First-principles data

## silicon dangling bond with three oxygen back bonds near the interface between SiO2 and Si(001) (model 2), 2.6 Å into the amorphous SiO2 from interface 1, total charge 0, reaction: Si-H + H′2 → Si-H′ + HH′
r2SCAN + harmonic transition-state theory results
remark: one path at one site in one model; only H's modes are counted; no tunnelling; the same calculation in HSE06 missed its lab check
kf,H/kf,D at 125 °C: 1.6
kf,H/kf,D at 400 °C: 1.8
hydrogen/deuterium rate ratio of the back reaction at 125 °C: 1.7
hydrogen/deuterium rate ratio of the back reaction at 400 °C: 1.9

## an isolated pair of neutral He and Ga atoms, lowest electronic state found, the interaction energy over the bare nuclei's repulsion
scalar-relativistic r2SCAN results
remark: not checked against measurements
screening function at an interatomic distance of 2.2 Å: 0.000551
screening function at an interatomic distance of 2.4 Å: 0.000323
screening function at an interatomic distance of 2.6 Å: 0.000188
screening function at an interatomic distance of 2.8 Å: 0.000109

## MoOCl4 on Si-precovered Mo(110) (10.7 Si/nm²), surface cell area 1.12 nm²
rev-vdW-DF2 results
remark: the surface itself rearranges; an adsorbed state may be short-lived; it may split as it lands; a ligand has nearly left the adsorbed molecule
Bader charge on the adsorbate (net): -1.56 e
adsorbate-induced work function change: 0.48 eV
maximum harmonic vibrational wavenumber of the adsorbate: 699 cm⁻¹

## β-Si3N4(0001) functionalized with NH2 at 6.0/nm² and NH at 6.0/nm², band of the C-H stretch of CH bonded to two C and Hf (8 modes per cell) at the reacting site after the step N-H* + Hf(MeCp)2Me(OMe) → N-Hf(MeCp)2(OMe)* + CH4, cell area 1.5 nm²
rev-vdW-DF2 results
remark: not checked against measurements; the product may have lower forms
infrared intensity I⊥ (per cell, field perpendicular to the surface plane): 5.0 km/mol

## SiFI3 on Si/Ti-terminated Ti5Si3(0001)
rev-vdW-DF2 results
remark: some starts fell apart, so it may be short-lived
shortest I–Ti bond length between adsorbate and surface: 2.81 angstrom
F-Si bond length of the adsorbed species: 1.62 angstrom
Si-I bond length of the adsorbed species: 2.66 angstrom

## second saddle point along the reaction coordinate for Si–O cleavage by HF2⁻ in water (SiO2 modeled as a Si(OH)F2-OSiH3 cluster), 2 further explicit waters, etchant at 1 mol/L, associative path; at this point: Si-F forms and 3 H transfers
B3LYP-D4/C-PCM results
interatomic distance r(Si-O) for the bond to the departing group: 1.701 angstrom
absolute value of the imaginary frequency: 219 cm⁻¹
bond-forming Si–F distance: 2.146 angstrom
∠(incoming group···central atom–leaving group): 176 °

## amorphous SiO2 with 4.1 OH per nm², reaction O-H* + (O)2SiH(NMe2)* → (O)3SiH* + HNMe2 (later ligand exchange; following O-H* + SiH(NMe2)3 → O-SiH(NMe2)2* + HNMe2 and then O-H* + O-SiH(NMe2)2* → (O)2SiH(NMe2)* + HNMe2; the grafted Si is bonded to two O of the surface), 1.45 nm² cell
RPBE//r2SCAN+rVV10 results
remark: r2SCAN+rVV10 missed its lab check on barriers; may be largely strain; one patch of a glass that a learned potential made
ΔE‡: 0.80 eV
activation energy of the reverse reaction starting from the adsorbed products: 0.32 eV
effective energy barrier including the desorption step (largest climb from any state to any later state): 1.42 eV

## diamond cubic Si (space group Fd-3m), B on Si's site next to Ga on Si's site, charge -1, spin 1/2, about C3v symmetry, nucleus: Ga with 1 B at 2.32 Å and 3 Si at 2.42 to 2.43 Å, part of the defect, 2.32 Å from the atom with the most spin
HSE06 results
remark: probably depends on the cell's size; the isotropic part lacks core polarization
Fermi contact term for ⁶⁹Ga: -5.97 MHz
axial hyperfine coupling constant b of ⁶⁹Ga (with A∥ = a + 2b): 46.5 MHz

## gaseous B(NCO)3, name: tris(isocyanato)borane
r2SCAN-D4//ωB97X-D3(BJ) results
remark: not checked against measurements; an electronic state is unsure
vertical ionization potential: 10.70 eV

## gaseous [(CuF)2]⁻, doublet, anion of: copper monofluoride dimer
ωB97X-D3(BJ) results
lowest Hirshfeld atomic spin density among the F atoms: 0.00
highest Hirshfeld-partitioned spin population at a single F center: 0.05

## a-InGaZnO (In:Ga:Zn = 1:3:2), O atom (bonded to 1 In and 2 Ga at 1.85 to 2.28 Å), pristine, quenched model 4
r2SCAN results
remark: such values missed their lab check; a learned potential made the glass
NQCC C_Q for ¹⁷O: 5.14 MHz
quadrupolar asymmetry parameter ηQ: 0.51

## bare Ru(0001) versus amorphous Si3N4 with 4.3 NH2 and 4.3 NH per nm², initial uptake of tetrakis(dimethylamido)titanium after the inhibitor (dimethylamino)trimethylsilane (100 Pa; a full layer wherever it stays), precursor at 10 Pa
transition-state theory on optB88-vdW//r2SCAN+rVV10 (no better than guessing on published processes) results
remark: r2SCAN+rVV10 missed its lab check on sticking probabilities; first steps on ideal surfaces, not a film's selectivity; one patch of a glass that a learned potential made; the limits are for a further step that takes 1 s or no time; the slab has a lower form; this approach missed its lab check on selectivity; uptake on Ru(0001) may be too high
minimum log10 ratio of the uptake rate on Ru(0001) to that on Si3N4 at 150 °C: -15.9
minimum log10 ratio of the uptake rate on Ru(0001) to that on Si3N4 at 250 °C: -13.4
minimum log10 ratio of the uptake rate on Ru(0001) to that on Si3N4 at 350 °C: -11.7
upper bound for the uptake rate on Ru(0001) relative to that on Si3N4, as log10, at 150 °C: -10.3
upper bound for the uptake rate on Ru(0001) relative to that on Si3N4, as log10, at 250 °C: -8.8
upper bound for the uptake rate on Ru(0001) relative to that on Si3N4, as log10, at 350 °C: -7.8

## AuCu3-type LuGa3, r2SCAN-optimized geometry
LAK + Boltzmann transport with a constant mean free path results
remark: not checked against measurements
orbital MR (B ⊥ I, Bλ = 100 T nm, three-axis average): 1.5 %
orbital MR (B ⊥ I, Bλ = 1000 T nm, three-axis average): 36 %
three-axis-averaged longitudinal orbital magnetoresistance at Bλ = 100 T·nm: 1.1 %
three-axis-averaged longitudinal orbital magnetoresistance at Bλ = 1000 T·nm: 22 %

## alpha-Al2O3 (space group R-3c), C-vacancy pair (CO–VO), charge state +2
r2SCAN results
remark: such values missed their lab check, which had only other elements
Al 2p initial-state CLS (binding-energy scale, perfect-crystal reference) of one atom at a distance of 3.6 Å from the defect centre: 0.87 eV

## an adlayer of NO on Hf/N-terminated HfN(100), 1.03 nm² cell
rev-vdW-DF2 results
remark: not checked against measurements; the surface itself rearranges; the program warned about an electronic state; may be far too high, as forms that rebuild the surface were set aside
E_ads per adsorbate at 8.8 nm⁻² (average, negative = bound): -2.20 eV

## rutile TiO2 with 1 Sn for Ti in 8 formula units, (110) film at 0% biaxial strain, space group C2/m, the ideal rutile cell's axes a ≤ b
r2SCAN+rVV10 results
remark: this method missed its lab check; r2SCAN+rVV10 missed a lab check of how strain shifts anatase's soft mode; undoped rutile TiO2 comes out much too soft
frequency of the a-polarised soft phonon: 44 cm⁻¹
frequency of the soft mode polarized along b: 44 cm⁻¹
frequency of the soft mode polarized along c: 86 cm⁻¹
fraction of the a-axis ionic permittivity due to the soft mode: 0.50
ratio of the soft-mode dielectric strength to the ionic permittivity along b: 0.50
fraction of the c-axis ionic permittivity due to the soft mode: 0.57

## ZnO (P63mc) with Zr on 6.25% of the Zn sites (2.6×10²¹ cm⁻³), periodic array of neutral dopants, at the undoped r2SCAN lattice, no spin-orbit coupling
LAK on r2SCAN geometries results
remark: not checked against measurements
doping-induced shift of the lowest sublevel of the split valence band edge: -0.620 eV
Bloch spectral weight of the lowest level of the split VBM: 9 %
shift of the second-lowest VBM sublevel (doped − undoped): 0.046 eV
VBM spectral weight (second split component from the bottom): 66 %

## the gas-phase oxidative addition Ir(CH2CHCH2)(CO)3 + HCl → IrH(CH2CHCH2)Cl(CO)3
ωB97X-D3(BJ) results
remark: the path may end in a higher isomer of the product
entropy of reaction at 298 K and 1 bar: -128.4 J/(mol K)
ΔZPE of reaction: 8.9 kJ/mol

## the reaction CCO* → C2* + O* on Ni(111)
optB88-vdW//rev-vdW-DF2 results
remark: the same calculation in rev-vdW-DF2 missed its lab check
reaction barrier measured from the adsorbed reactant: 2.36 eV

## bare Ir(111) slab, S atom (bonded to 3 Ir of the surface) of reacted COS (split into CO (on Ir) and S (on Ir)), θ = 0.98 nm⁻²
RPBE ΔSCF on r2SCAN+rVV10 geometries results
remark: not checked against measurements; other products may be lower
S 2p3/2 binding energy shift relative to S bonded to C in gas-phase COS (work function of the adsorbate-free surface added): -3.15 eV

## gaseous SiH2FBr, name: bromofluorosilane
ωB97X-D3(BJ) results
distance between the central Si atom and a coordinating H atom: 1.472 angstrom
distance between Si and F: 1.596 angstrom
distance between Si and Br: 2.196 angstrom
Br–Si–F angle: 109 °
Br–Si–H angle: 109 °
F–Si–H angle: 108 °

## bare W(110) versus amorphous Si3N4 with 4.3 NH2 and 4.3 NH per nm², initial uptake of Mo(CO)6 after the inhibitor acetylacetone (enol) (100 Pa; a full layer wherever it stays), precursor at 10 Pa
transition-state theory on r2SCAN+rVV10 (no better than guessing on published processes) results
remark: this method missed its lab check on sticking probabilities; first steps on ideal surfaces, not a film's selectivity; one patch of a glass that a learned potential made; the slab has a lower form; this approach missed its lab check on selectivity; uptake on W(110) is rough
log10 of the uptake rate ratio of W(110) to Si3N4 at 150 °C: -10.2
log10 of the uptake rate ratio of W(110) to Si3N4 at 250 °C: -8.9

## GaMe3 adsorbed on chlorinated monoclinic HfO2(-111), with 2.3 terminal Cl and 6.9 bridging Cl per nm², intact molecule, surface coverage 0.76 nm^-2
HSE06-D3//r2SCAN+rVV10 results
remark: not checked against measurements
adsorption energy E_ads (negative = exothermic): -0.62 eV

## the aqueous oxidation of the Si-H bond of SiHF2-H by HO2⁻, 3 further explicit waters, etchant at 1 mol/L, multistep oxidation
DLPNO-CCSD(T)/CBS//B3LYP-D4 plus ωB97M-V/SMD solvation results
remark: this method missed its lab check; in ωB97M-V/SMD it lies below a neighboring minimum, so is no barrier from that side
relative Gibbs energy of TS2 (2 H transfers, 25 °C, separated reactants = 0): 14.7 kJ/mol

## Ruddlesden-Popper-type Sr2TiO4 with 1 K and 1 Ta substituting for Sr and Ti, respectively, per 4 formula units, lowest-energy ordering found, stress-free Pmm2 structure
PBEsol results
remark: not checked against measurements
minimum Γ-point optical phonon wavenumber (28-atom cell, without LO/TO splitting): 49 cm⁻¹
highest zone-centre optical phonon frequency in the 28-atom cell without LO-TO splitting: 886 cm⁻¹

## In-Ga-O in the amorphous phase (In:Ga at. ratio 1:2), Ga atom (bonded to 5 O; 3.64 Å from the defect) at an O vacancy holding one H (charge -1; as H on metal; the missing O was bonded to 1 In and 3 Ga; nearest metals In at 2.0 Å, Ga at 2.1 Å, Ga at 2.2 Å, Ga at 2.4 Å and Ga at 3.2 Å)
r2SCAN results
remark: such values missed their lab check; a learned potential made the glass; metals trap two of the electrons, and in HSE06 such forms are almost never as stable as charge +1
gallium-71 quadrupolar coupling C_Q: -18.2 MHz
quadrupolar asymmetry parameter ηQ: 0.45

## a-InGaZnO (In:Ga:Zn = 4:1:1), O atom (bonded to 2 In and 1 Ga; to 3 In and 1 Ga without the defect; 2.64 Å from the defect) at interstitial H (charge -1; as H on metal; nearest metals In at 1.9 Å, In at 2.0 Å, Ga at 2.8 Å, In at 3.0 Å and In at 3.1 Å)
r2SCAN results
remark: not checked against measurements; a learned potential made the glass; usually not the lowest form at this charge; without the cell's charged background, about 0.2 eV higher per unit of positive charge; with the core hole its sign may differ
O 1s XPS binding energy shift (initial-state approximation) referenced to the mean of all O sites in the defect-free film: -0.09 eV
change in the atom's initial-state O 1s binding energy on introducing the defect: -0.40 eV

## reaction Al(hfac)(CH3)2* → Al(CH3)2* + hfac* on Rh(111), hfac: hexafluoroacetylacetonate
optB88-vdW//rev-vdW-DF2 results
remark: this method puts whole depositions too far uphill; a bond is so stretched that an adsorbate may be little more than its pieces
surface reaction energy ΔE, each adsorbate in its own cell: 0.96 eV

## bare (010) face of alpha-phase MoO3, ligand transfer O* + SO2Cl2 → O-SO2Cl* + Cl*, which hands Cl to a top Mo atom (originally bonded to 6 O), 1.29 nm² surface cell
transition-state theory on HSE06-D3(BJ)//r2SCAN+rVV10 results
remark: not checked against measurements; a lower path may exist; the slab may be too thin
log10 of the reaction rate per free site (s⁻¹) from the gas at 1 Torr and 150 °C: -28.7
log10 of the reaction rate per free site (s⁻¹) from the gas at 1 Torr and 250 °C: -23.1
log10 of the reaction rate per free site (s⁻¹) from the gas at 1 Torr and 350 °C: -19.2
log10 k_ads→TS (s⁻¹) at 150 °C, adsorbed state as reactant: -21.3
log10 k_ads→TS (s⁻¹) at 250 °C, adsorbed state as reactant: -14.9
log10 k_ads→TS (s⁻¹) at 350 °C, adsorbed state as reactant: -10.6

## a-InGaZnO (In:Ga:Zn = 3:1:1), O atom (bonded to 2 In, 1 Ga and 1 Zn; 2.62 Å from the defect) at interstitial H (charge +1; as a hydroxyl; nearest metals Ga at 2.5 Å, Zn at 2.6 Å, In at 2.7 Å, In at 2.9 Å and In at 3.1 Å)
HSE06 on r2SCAN geometries results
remark: such values missed their lab check; a learned potential made the glass
NQCC C_Q for ¹⁷O: -3.04 MHz

## C (space group Fd-3m), substitutional Cu (CuC)
r2SCAN with HSE06 band edges results
remark: less sure for a partly filled d or f shell; the host's gap may be too narrow; this method missed its lab check
charge-state transition level (0/+) referenced to the VBM: 1.07 eV
charge-state transition level (0/+) under the CBM: 4.22 eV
charge-state transition level (-/0) referenced to the VBM: 2.89 eV
charge-state transition level (-/0) under the CBM: 2.41 eV
charge-state transition level (2-/-) referenced to the VBM: 4.14 eV
charge-state transition level (2-/-) under the CBM: 1.16 eV

## gaseous AlF3, name: aluminium trifluoride
r2SCAN-D4//ωB97X-D3(BJ) results
adiabatic IP: 13.76 eV